Computed values

amorphous InGaZnO4 of low density (5.53 g/cm³), In atom (bonded to 6 O; 3.34 Å from the defect) at an O vacancy (charge +2; the missing O was bonded to 2 In and 1 Ga; nearest metals In at 2.5 Å, Ga at 3.0 Å, In at 3.0 Å, Zn at 3.1 Å and In at 3.3 Å) | HSE06 on r2SCAN geometries (remark: such values missed their lab check, which had only other elements; a learned potential made the glass) | indium-115 quadrupolar coupling C_Q -132 MHz
Q³ α-cristobalite SiO₂(101) surface (4.9 SiOH nm⁻²), band of the Si-O stretch of OH bonded to Si (mixed with the motion of the slab's own bonds; the higher in wavenumber of 2 such; one mode per cell) at the reacting site after the step O-SiH2I* + H2O → O-SiH2(OH)* + HI (earlier: SiH2I2 binds at O-H and loses I as HI), 1.6 nm² cell | r2SCAN+rVV10 (remark: such values missed their lab check in r2SCAN+rVV10; the product may have lower forms) | harmonic vibrational wavenumber ν̃ 950 cm-1 | harmonic frequency with H replaced by D 947 cm-1